First-principles data

Task: estimate the r2SCAN+rVV10 result for a Li$_3$Sc$_5$Te$_8$(01-12) slab (R-3m).
Answer: surface energy per unit area 0.49 J/m2

Q: What does r2SCAN+rVV10 give for a D022 niobium trialuminide(112) slab?
A: The surface energy per unit area is 2.02 J/m2.

Task: estimate the r2SCAN result for the (20-23) surface of NaLi3Sr2Cd12 (P-6m2).
Answer: surface energy per unit area 0.66 J/m2

Task: estimate the r2SCAN+rVV10 result for the (10-1) surface of TaI4 (C2/m).
Answer: surface energy per unit area 0.14 J/m2

Q: What does r2SCAN give for a PrIrIn$_2$(010) slab (Cmcm)?
A: The surface energy per unit area is 0.92 J/m2.

Q: What does r2SCAN give for a EuRhIn$_2$(170) slab (Cmcm)?
A: The surface energy per unit area is 0.92 J/m2.

Q: What does r2SCAN+rVV10 give for a ScSbTe(102) slab (Pnma)?
A: The surface energy per unit area is 0.65 J/m2.

Task: estimate the r2SCAN result for a CdInAsS(11-20) slab (R3m).
Answer: surface energy per unit area 0.49 J/m2

Q: What does r2SCAN+rVV10 give for an In$_4$SbSe$_3$(112) slab (I4/mmm)?
A: The surface energy per unit area is 0.44 J/m2.

Q: What does r2SCAN give for a cubic potassium niobate(100) slab (remark: may be polar)?
A: The surface energy per unit area is 1.01 J/m2.

Q: What does r2SCAN give for the (111) surface of Mg7Pd2Ga2 (C2/m)?
A: The surface energy per unit area is 0.95 J/m2.

Q: What does r2SCAN give for a TiTaN(0001) slab (P3m1)?
A: The surface energy per unit area is 3.03 J/m2.

Task: estimate the r2SCAN result for a Zr$_5$CSb$_3$(21-30) slab (P6$_3$/mcm).
Answer: surface energy per unit area 1.20 J/m2

Task: estimate the r2SCAN result for a Ca$_2$HoTaO$_6$(10-1) slab (P2$_1$/c).
Answer: surface energy per unit area 1.28 J/m2

Task: estimate the r2SCAN+rVV10 result for the (11-23) surface of huntite-type YGa3(BO3)4 (R32).
Answer: surface energy per unit area 1.37 J/m2

Task: estimate the r2SCAN result for an InTi$_3$N$_2$(10-11) slab (P6$_3$/mmc).
Answer: surface energy per unit area 1.66 J/m2